formula; symmetry; method; remark; mean atomic volume [Å³/atom]
MgZrO3; R-3, #148; PBE; doubtful; 11.9
Nb2AlC MAX phase; P6_3/mmc, #194; MACE-MPA-0 (machine-learned potential); -; 14.8